First-principles data

When a surface Ru atom (bonded to 9 Ru, and to N of the adsorbate; 1.1 Å below the adsorbate-free surface's top heavy atom) beside the adsorbed product of the step SiMe3(NMe2) → SiMe3* + NMe2* on O(2×2)/Ru(0001) surface with hcp-site O at 1/4 ML coverage (surface concentration Γ = 0.99 nm⁻²) is calculated with r2SCAN ΔSCF on r2SCAN+rVV10 geometries (remark: its lab check passed, but had no case like this; the product may have lower forms), the Ru 3d5/2 binding energy (referenced to the Fermi level, calibrated to one measured line) is 279.91 eV, the Ru 3d5/2 chemical shift referenced to the substrate's own Ru 3d5/2 line is -0.09 eV, the initial-state term of ΔEB(Ru 3d5/2) relative to the substrate line is -0.07 eV and the relaxation contribution to the Ru 3d5/2 chemical shift with respect to the substrate peak is -0.02 eV.